According to r2SCAN+U, triclinic TiICl2 in P-1, #2 has a formation energy of -1.57 eV per atom.

According to r2SCAN, rhombohedral Fe2SeS3 in R-3, #148 has a formation energy of -0.40 eV per atom.

According to r2SCAN, triclinic Ba5PdPb4 in P-1, #2 has a formation energy of -0.71 eV per atom.

At the PBE level, orthorhombic AgHgSBr in Pmma, #51 shows a formation energy of -0.30 eV per atom.

According to r2SCAN, GdTiSbO6 in P312 has a formation energy of -2.81 eV per atom.

When MnO(OH) (monoclinic, P21/c) is measured, the formation enthalpy is -577 kJ/mol, or -1.5 eV/atom (298 K). According to r2SCAN+rVV10, orthorhombic manganese(III) oxide hydroxide in Pmn21, #31 has a formation energy of -1.73 eV per atom.

At the PBE level, rhombohedral Sc2SbS in R-3m, #166 shows a formation energy of -1.37 eV per atom.

According to PBE, cubic CaLaRu4 in F-43m, #216 has a formation energy of 0.04 eV per atom.

At the r2SCAN+U level, rhombohedral MgMoF6 in R-3, #148 shows a formation energy of -3.17 eV per atom.

According to r2SCAN+rVV10, CsTl2I4 in I4/mmm has a formation energy of -0.91 eV per atom.

According to PBE, Fe5Ir3 in Im-3m has a formation energy of 0.00 eV per atom.

At the r2SCAN level, MgRh6Sb4 in P-6m2 shows a formation energy of -0.45 eV per atom.

At the PBE level, cubic LaVN3 in Pm-3m, #221 shows a formation energy of -0.84 eV per atom.

According to r2SCAN, orthorhombic Y3Pt2Sn3 in Cmcm, #63 has a formation energy of -1.08 eV per atom.

In the lab, H6Si2O7 (phase not stated) shows a formation enthalpy of -611.2 kcal/mol (298 K). At the r2SCAN+rVV10 level, orthorhombic Si2O3(OH)2·2H2O in Pna21, #33 shows a formation energy of -1.83 eV per atom.

According to r2SCAN+U, rhombohedral NiMnCr2O6 in R3, #146 has a formation energy of -1.99 eV per atom.

At the r2SCAN level, tetragonal BaIr2GeAs in I4mm, #107 shows a formation energy of -0.74 eV per atom.

Experiment gives MnO2 (Braunstein) a formation enthalpy of -520 kJ/mol, or -1.8 eV/atom (298 K). At the r2SCAN+U level, cubic manganese(IV) oxide in Pa-3, #205 shows a formation energy of -1.67 eV per atom.

According to r2SCAN, cubic LiReOs2 in Fm-3m, #225 has a formation energy of 0.08 eV per atom.

At the PBE level, CoBe2 in Fd-3m shows a formation energy of -0.25 eV per atom.

In experiments on YF3 (Pnma), the formation enthalpy is -1718.8 kJ/mol (298 K). At the r2SCAN level, β-yttrium(III) fluoride shows a formation energy of -4.49 eV per atom.

At the r2SCAN+U level, monoclinic AgCr(SO4)2 in C2/m, #12 shows a formation energy of -1.58 eV per atom.

According to r2SCAN+rVV10, tetragonal OsOF3 in P42/mnm, #136 has a formation energy of -1.71 eV per atom.

Experimentally, BeCO3 (phase not stated) has a formation enthalpy of -1024 kJ/mol. At the PBE level, BeCO3 in R-3c (no spin) shows a formation energy of -1.62 eV per atom.

According to r2SCAN, cubic AcMgZn2 in Fm-3m, #225 has a formation energy of -0.23 eV per atom.

Measurements on Pd4S (P-421c) find a formation enthalpy of -67 kJ/mol (298 K). According to r2SCAN+rVV10, tetragonal tetrapalladium sulfide in I41/amd, #141 has a formation energy of -0.10 eV per atom.

According to PBE, cubic Zr3Pt3Sb4 in I-43d, #220 has a formation energy of -0.80 eV per atom.

According to r2SCAN+rVV10, tetragonal Cs2MgNiH6 in I4/mmm, #139 has a formation energy of -0.11 eV per atom.

At the r2SCAN+U level, monoclinic Cs2Fe(SO4)F2 in P21, #4 shows a formation energy of -2.22 eV per atom.

According to r2SCAN, tetragonal chromium(III) tantalate in I41md, #109 has a formation energy of -2.83 eV per atom.

According to r2SCAN+rVV10, tetragonal Cs2Ca2BrCl5 in I4/mmm, #139 has a formation energy of -2.61 eV per atom.

Measurements on Ba(OH)2(H2O) (phase not stated) find a formation enthalpy of -298.4 kcal/mol (298 K). According to r2SCAN, orthorhombic Ba(OH)2·H2O in Pmc21, #26 has a formation energy of -1.62 eV per atom.